Simulation summary

| formula | symmetry | case | theory | mean nearest-neighbor separation [Å] | shortest Al–neighbor distance in the first coordination shell [Å] | longest Al bond length in the first coordination shell [Å] |
|---|---|---|---|---|---|---|
| Ga2Al2P3Sb | R3m | shear strain of +2.25% between the [0001] and [1-100] directions | HSE06 hybrid DFT | 2.396 | 2.368 | 2.555 |